Q: What does rMS-RPBEl give for monoclinic SnHgCu2SeTe3 (Cm)?
A: The density of states N(E) averaged over approximately EF ± 0.4 eV is 0.138 states/eV per atom.

Task: estimate the HSE06 result for As incorporated on the Si sublattice (As_Si) (next to 8 Fe and 2 Si) in tetragonal Fe5Si3 (I4/mcm) (1/12 substitution).
Answer: density of states N(E) averaged over approximately EF ± 0.4 eV 0.251 states/eV per atom, spin polarization near EF 0.03 %, total spin moment per cell 40.91 μ_B and largest local magnetic moment (spin contribution) 2.362 μ_B

Q: What does r²SCAN give for a neutral B interstitial in Ag6Zn6Sn (C2/m) (26-atom cell)?
A: The density of states N(E) averaged over approximately EF ± 0.4 eV is 0.240 states/eV per atom.

Q: What does LDA give for Ni substituting for Al in ZrPt3Al2 (P63/mmc) (1 in 12)?
A: The density of states N(E) averaged over approximately EF ± 0.4 eV is 0.422 states/eV per atom.